Within DFT (PBEsol), the band of the skeletal bend at CH bonded to two C and Ru (mixed with the bend of CH bonded to two C and Ru; skeletal bend at Ru bonded to five C and two O; the higher in wavenumber of 2 such; one mode per cell) at the reacting site before the step O-Ru(EtCp)* + N2H4 → O-Ru(NHNH2)* + EtCpH (earlier: Ru(EtCp)(dmpd) binds at O-H and loses dmpd as Hdmpd; dmpd = 2,4-dimethylpentadienyl) on OH-terminated α-cristobalite SiO2(101) with 4.9 single Si-OH groups per nm² (A_cell = 1.6 nm²) (remark: not checked against measurements; another conformer than in r2SCAN+rVV10) is found to have a surface-normal component of the infrared intensity per cell of 0.1 km/mol.

An In atom (bonded to 5 O; 3.70 Å from the defect) at an O vacancy (charge 0; the missing O was bonded to 3 Zn; nearest metals Zn at 1.5 Å, Zn at 1.7 Å, Zn at 1.7 Å, Zn at 2.9 Å and Zn at 3.2 Å) in amorphous In-Zn-O with In:Zn = 1:2 was studied in HSE06 on r2SCAN geometries (remark: such values missed their lab check, which had only other elements; a learned potential made the glass; the sign means little, as η is near 1), where its ¹¹⁵In quadrupolar coupling constant C_Q equals -299 MHz.